Calculated properties

Crystal  System  Theory  Remark  log₁₀ of the pseudo-first-order rate constant per bond in s⁻¹, in equilibrium with gas at 1 bar and 400 °C  log₁₀ of the pseudo-first-order rate constant per bond in s⁻¹, in equilibrium with gas at 1 bar and 900 °C
amorphous hydrogenated silicon with 10 at.% hydrogen content (simulated as H12Si108)  reaction Si-Si + HF → Si-F + H-Si of one molecule with one Si-Si bond, at one 2.49 Å bond selected for its low-energy transition state, attacked Si coordinated to 4 Si, leaving Si to 4 Si at 82°, 111° and 132° to that bond  transition-state theory on r2SCAN+rVV10  not checked against measurements; a learned potential made the glass; other bonds change too; some cells of the glass have a lower form; the highest of 2 saddles; no tunnelling or back reaction  2.4  4.2